DFT results

clean Cu(111) surface, reaction [C4H9S]* + Ta(NtBu)(NMe2)3 → NMe2* + [C4H9S]Ta(NtBu)(NMe2)2* (Ta(NtBu)(NMe2)3 = (tert-butylimido)tris(dimethylamido)tantalum) at a full inhibitor layer of butanethiol (bound by BuSH → C4H9S* + ½ H2; 6.1 per nm²), less one molecule per cell,, 1.48 nm² cell, gas at 10 Pa by transition-state theory on optB88-vdW//r2SCAN+rVV10 (remark: not checked against measurements; a higher saddle may lie on the way; a surface atom is drawn up, over an unknown barrier; an inhibitor lifts off the surface, over an unknown barrier; an unconfirmed saddle; includes a rearrangement of the surface; the top may be a constrained point on the way into the layer; with estimated vibrations) → log10 of the rate constant from the adsorbed state in s⁻¹ at 250 °C -9.4
clean W(110) surface, reaction [C3H4F3S]* + Hf(NMe2)4 → NMe2* + [C3H4F3S]Hf(NMe2)3 (Hf(NMe2)4 = tetrakis(dimethylamido)hafnium) at a full inhibitor layer of CF3C2H4SH (bound by CF3C2H4SH → C3H4SF3* + ½ H2; 6.1 per nm²), 1.48 nm² cell, gas at 10 Pa by transition-state theory on rev-vdW-DF2//r2SCAN+rVV10 (remark: not checked against measurements; an inhibitor lifts off the surface, over an unknown barrier; from a constrained structure, not a true saddle; the final products' energy is unknown; with estimated vibrations) → base-10 logarithm of the per-site net rate in s⁻¹ at 150 °C, assuming no competing reactions -120.1, base-10 logarithm of the per-site net rate in s⁻¹ at 250 °C, assuming no competing reactions -98.5, base-10 logarithm of the per-site net rate in s⁻¹ at 350 °C, assuming no competing reactions -83.7
bare Ru(0001), reaction Ru(tmm)(CO)3 → Ru(tmm)(CO)2* + CO* (Ru(tmm)(CO)3 = tricarbonyl(trimethylenemethane)ruthenium) at a full inhibitor layer of diethyl disulfide (bound by Et2S2 → 2 C2H5S*; 2.5 per nm²), less one molecule per cell,, 1.57 nm² cell by optB88-vdW//r2SCAN+rVV10 (remark: not checked against measurements; the inhibitors move aside, over an unknown barrier) → energy of the adsorbed products relative to the separated reactants -3.13 eV
amorphous HfO2 with 6.7 OH per nm², reaction O-H* + ZrCl4 → O-ZrCl3* + HCl at a full inhibitor layer of aniline (bound by aniline + OH* → C6H6N* + H2O; 4.2 per nm²), less one molecule per cell,, 1.19 nm² cell by r2SCAN+rVV10 (remark: one patch of a glass that a learned potential made) → Bader charge of the reacting H atom at the transition state 0.39 e, Bader charge of the reacting Zr atom at the transition state 2.51 e, Bader charge of the reacting Cl atom at the transition state -0.39 e
clean C54-TiSi2(001) surface, reaction C2H5O* + H2O → EtOH + OH* at a full inhibitor layer of ethanol (bound by EtOH → C2H5O* + H*; 5.1 per nm²), 1.57 nm² cell, gas at 10 Pa by transition-state theory on rev-vdW-DF2//r2SCAN+rVV10 (remark: r2SCAN+rVV10 missed its lab check on layers' densities and losses; a barrierless path may exist; the reference surface relaxed to a lower form; the saddle may be that of another motion; the slab has a lower form; the surface rearranged as it relaxed) → Arrhenius parameter E_a for the rate constant from the adsorbed state at 250 °C 0.16 eV, log10 of the rate constant from the adsorbed state in s⁻¹ at 250 °C 10.5, log10 of the probability of reaction per gas-surface collision at 250 °C -4.5
bare Co(0001), reaction CoCp2 → C10H9Co* + H* (by C-H scission; CoCp2 = bis(cyclopentadienyl)cobalt) at a full inhibitor layer of acetic acid (bound by AcOH → C2H3O2* + ½ H2; 6.8 per nm²), 1.47 nm² cell, gas at 10 Pa by transition-state theory on optB88-vdW//r2SCAN+rVV10 (remark: not checked against measurements; an unconfirmed saddle; assumes that the H is carried off; its electronic state is in doubt; the inhibitors move aside, over an unknown barrier; with estimated vibrations) → base-10 logarithm of the per-site net rate in s⁻¹ at 150 °C, assuming no competing reactions -27.2, base-10 logarithm of the per-site net rate in s⁻¹ at 250 °C, assuming no competing reactions -22.3, base-10 logarithm of the per-site net rate in s⁻¹ at 350 °C, assuming no competing reactions -18.9
amorphous Ta2O5 with 4.7 OH per nm² after the reaction O-H* + MoO2(acac)2 → O-MoO2(acac)* + Hacac, H2 adsorbed, 1.27 nm² cell by transition-state theory on ωB97M-V//r2SCAN+rVV10 (remark: not checked against measurements; one patch of a glass that a learned potential made; the precursor's own reaction is doubtful; the reference surface relaxed to a lower form; the slab has a lower form) → Arrhenius activation energy of molecular desorption at 250 °C 0.04 eV, log10(k_des/s⁻¹) for molecular desorption at 150 °C 12.7, log10(k_des/s⁻¹) for molecular desorption at 250 °C 12.9, log10(k_des/s⁻¹) for molecular desorption at 350 °C 12.9, log10(k_des/s⁻¹) for molecular desorption at 450 °C 12.9
bare Mo(110), reaction [C6H5N]H* + InCp → [C6H5N]In* + CpH (InCp = (cyclopentadienyl)indium) at a full inhibitor layer of aniline (bound by aniline → C6H6N* + ½ H2; 2.6 per nm²), 1.54 nm² cell, gas at 10 Pa by transition-state theory on rev-vdW-DF2//r2SCAN+rVV10 (remark: not checked against measurements; an unconfirmed saddle; with estimated vibrations) → Arrhenius parameter E_a for the rate constant from the adsorbed state at 250 °C 1.49 eV, log10 of the rate constant from the adsorbed state in s⁻¹ at 250 °C -2.3, log10 of the backward rate constant (s⁻¹) at 250 °C 5.6, log10 of the probability of reaction per gas-surface collision at 250 °C -14.7
bare TiN(100) slab, tetrakis(tert-butoxo)hafnium adsorbed, 1.78 nm² cell by r2SCAN+rVV10 → change in the cell's dipole moment on adsorption (positive if its positive end points outward) 0.74 e Å, ΔΦ -0.78 eV, zero-point correction to the adsorption energy, ΔE_ZPE 0.08 eV, harmonic adsorption entropy at 250 °C and 1 bar -335 J/(mol K)
hydroxylated monoclinic ZrO2(-111), with 4.5 bridging OH per nm², carrying the product of O-H* + MoO2(acac)2 → O-MoO2(acac)* + Hacac, reaction MoO2(acac)* + H2 → (MoO2(acac)·H2)* (with its H-H bond parted), 1.33 nm² cell, gas at 10 Pa by transition-state theory on optB88-vdW//r2SCAN+rVV10 (remark: not checked against measurements; a lower path may exist; its electronic state is in doubt; the product can fall back, so it assumes a further step that takes 1 s; with estimated vibrations) → base-10 logarithm of the per-site net rate in s⁻¹ at 150 °C, assuming no competing reactions -19.0, base-10 logarithm of the per-site net rate in s⁻¹ at 250 °C, assuming no competing reactions -15.0, base-10 logarithm of the per-site net rate in s⁻¹ at 350 °C, assuming no competing reactions -14.1, base-10 logarithm of the per-site net rate in s⁻¹ at 450 °C, assuming no competing reactions -13.7
Ru(0001) surface covered by disordered RuO2 with 3.8 OH/nm² (Ru native-oxide model), reaction Ru(tmm)(CO)3 → Ru(tmm)(CO)2* + CO (Ru(tmm)(CO)3 = tricarbonyl(trimethylenemethane)ruthenium) at a full inhibitor layer of pyridine (bound by pyridine → pyridine*; 1.9 per nm²), less one molecule per cell,, 1.57 nm² cell, gas at 10 Pa by transition-state theory on optB88-vdW//r2SCAN+rVV10 (remark: not checked against measurements; from a constrained structure, not a true saddle; its electronic state is in doubt; one patch of a glass that a learned potential made; the products lie above the transition state; with estimated vibrations) → base-10 logarithm of the per-site net rate in s⁻¹ at 150 °C, assuming no competing reactions -1.5, base-10 logarithm of the per-site net rate in s⁻¹ at 250 °C, assuming no competing reactions -0.6, base-10 logarithm of the per-site net rate in s⁻¹ at 350 °C, assuming no competing reactions -0.4
amorphous MoO3 with 4.1 OH/nm² (model of the native oxide on Mo), reaction Ru(tmm)(CO)3 → Ru(tmm)(CO)2* + CO (Ru(tmm)(CO)3 = tricarbonyl(trimethylenemethane)ruthenium) at a full inhibitor layer of butanethiol (bound by BuSH + OH* → C4H9S* + H2O; 4.1 per nm²), less one molecule per cell,, 1.46 nm² cell, gas at 10 Pa by transition-state theory on r2SCAN+rVV10 (remark: not checked against measurements; from a constrained structure, not a true saddle; one patch of a glass that a learned potential made; with estimated vibrations) → log10 A (s⁻¹), reaction from the adsorbed state, 250 °C 14.0, log10 of the rate constant from the adsorbed state in s⁻¹ at 250 °C -6.5